Compound & System & Method & Remark & Result \\
\hline
gaseous 1,4-C6H4(NH2)2⁺ & doublet, cation of: 1,4-diaminobenzene & ωB97X-D3(BJ) & - & Hirshfeld charge on each NH$_2$ group 0.27 e; Hirshfeld charge on each C atom that bears no H 0.10 e; Hirshfeld charge on each CH group 0.07 e; Hirshfeld spin density on each NH$_2$ group 0.22; Hirshfeld spin population on each C atom that bears no H 0.15; Hirshfeld spin density on each CH group 0.06 \\
adsorbate-free GaAs(001)-β2(2×4) & reaction AsH3(g) → AsH2* + H* (dissociative adsorption; AsH2 goes to the Ga atom and H to the As atom) at a threefold atom at the trench's edge and the dimer atom that it bears (bare Ga and bare As), surface supercell of 2.55 nm² & r2SCAN+rVV10 & this method missed its lab check on barriers & energy barrier measured from the adsorbed state 1.04 eV; E$_{TS}$ relative to separated reactants 0.37 eV; activation energy for the back reaction 1.33 eV \\
the gas-phase reaction SiH3(OEt) → SiH4 + MeCHO & - & CCSD(T)//PBE0-D3(BJ) & not checked against measurements & enthalpy of reaction at 298 K 146.9 kJ mol⁻¹ \\
amorphous Ga-Zn oxide (Ga:Zn = 1:2) & Zn atom (bonded to 4 O at 1.93 to 2.02 Å), defect-free, quenched sample 1 & r2SCAN & such values missed their lab check; a learned potential made the glass & nuclear quadrupole coupling constant C_Q of ⁶⁷Zn 15.9 MHz; EFG asymmetry parameter η 0.34 \\
intermediate in the gas-phase ligand-exchange reaction NbBr$_5$ + AlI$_3$ → NbBr$_4$I + AlBrI$_2$ & in the singlet state, with the new bonds and those yet to be cleaved & PBE0-D3(BJ)//ωB97X-D3(BJ) & not checked against measurements & enthalpy relative to the separated reactants at 298 K -90.8 kJ mol⁻¹ \\
amorphous MoO$_3$ surface bearing 4.1 OH groups per square nanometer, a model of the native oxide on Mo metal & reaction O-H* + Hf(NEtMe)4 → O-Hf(NEtMe)3* + HNEtMe (Hf(NEtMe)4 = tetrakis(ethylmethylamido)hafnium), 10 Pa gas pressure, 1.46 nm² cell & transition-state theory on HSE06-D3(BJ)//r2SCAN+rVV10 & not checked against measurements; an upper limit; one patch of a glass that a learned potential made & activation energy from the local Arrhenius slope for gaseous product desorption at 250 °C 0.61 eV; log10 k$_{des}$ (k$_{des}$ in s⁻¹) for the gaseous product at 250 °C 12.6 \\
clean InAs(110) surface & reaction Ga(CH3)3(g) → Ga(CH3)2* + CH3* (dissociative adsorption; Ga(CH3)2 goes to the As atom and CH3 to the In atom) at two bonded surface atoms (bare In and bare As), surface supercell of 1.57 nm² & rev-vdW-DF2//r2SCAN+rVV10 & r2SCAN+rVV10 missed its lab check on barriers & energy barrier measured from the adsorbed state 0.43 eV; E$_{TS}$ relative to separated reactants -0.38 eV; activation energy for the back reaction 0.52 eV; overall activation energy, largest rise from any state to a later one 0.43 eV \\
diamond cubic silicon & K$_{\mathrm{i}}$, q = +1, defect density 1×10²⁰ cm⁻³, without phonon-carrier scattering & PBEsol (partly with r2SCAN force constants) + T-matrix and Boltzmann transport & the same calculation in r2SCAN missed its lab check on dopants that give free carriers & κ$_L$ (300 K, massless defect, IFC perturbation only) 90.9 W/(m K) \\
the aqueous cleavage of the Zn-O bond of Zn(OH)(H2O)2-OZn(OH)(H2O)2 (a cluster model of an oxide of In, Ga, Zn or Sn, such as IGZO or ITO) by H3PO4 & 3 further explicit waters, etchant at 1 mol/L, a path on which the metal first binds the new group & ωB97M-V/SMD//B3LYP-D4 & this method missed its lab check; includes the metal's uptake of water; the metal may hold too few waters; forms with a further bridge, which can be much lower, were left out & ΔE$_{elec}$ of the reactant complex vs. separated reactants -146.7 kJ mol⁻¹; ΔE‡_el (separated reactants → TS1, Zn-O bond formation) -149.0 kJ mol⁻¹; ΔE$_{el}$ of the intermediate vs. separated reactants (scissile bond intact, new non-aqua ligand on the metal) -174.2 kJ mol⁻¹; electronic energy of the second saddle point (Zn-O breaking) relative to the separated-reactant asymptote -131.9 kJ mol⁻¹; product complex (PC) electronic energy relative to infinitely separated reactants -151.5 kJ mol⁻¹ \\
non-crystalline InGaZnO$_4$ & O atom (neighbours Zn at 1.88 Å (which has 3 O), Zn at 1.98 Å (4 O), Zn at 2.05 Å (4 O), Zn at 2.12 Å (4 O); 2.34 Å from the defect) at an O vacancy (charge +2; the missing O was bonded to 2 In and 2 Zn; nearest metals Zn at 2.2 Å, In at 2.3 Å, In at 2.4 Å, Zn at 2.5 Å and Zn at 3.4 Å) & HSE06 on r2SCAN geometries & such values missed their lab check; a learned potential made the glass & C_Q(¹⁷O) 2.11 MHz; EFG asymmetry parameter η 0.69 \\
MoO(NH)* → Mo(NH)* + O* on the Mo/N-terminated β-Mo$_2$N(001) surface & - & harmonic transition-state theory on RPBE//rev-vdW-DF2 & the program warned about an electronic state; the saddle has no imaginary mode on a rigid slab & base-10 logarithm of the per-site reverse rate constant in s⁻¹ at 300 °C and unit coverages 7.4 \\
gas-phase dissociation HfCp2⁺ → HfCp⁺ + Cp & - & ωB97M-V//ωB97X-D3(BJ) & not checked against measurements; a ground state's spin is unsure; spin-contaminated & ΔE$_{diss}$(0 K) 5.25 eV \\